Calculated properties

Crystal, Symmetry, Case, Theory, Remark, Result
B1 lead(II) sulfide, -, under biaxial strain of +3% in the (001) plane, DFT-PBE, -, energy relative to the unstrained structure 18.23 meV per atom; mean in-plane normal stress in the tension-positive convention 3.371 GPa
wurtzite ZnO, P63mc, "+3.6% biaxial strain in the (0001) plane, other dimensions held", DFT-PBEsol, doubtful, energy relative to the unstrained structure 25.95 meV per atom
ceria (cerium dioxide), Fm-3m, under biaxial strain of +1.5% in the (001) plane, PET-OMat-S+D3(BJ) (machine-learned potential), -, energy relative to the unstrained structure 6.988 meV per atom; mean in-plane normal stress in the tension-positive convention 5.515 GPa
magnesium germanium nitride (MgGeN2), R3m, under biaxial strain of -1.2% in the (0001) plane, PET-MAD-S 1.6 (machine-learned potential), -, energy relative to the unstrained structure 3.558 meV per atom; mean in-plane normal stress in the tension-positive convention -4.147 GPa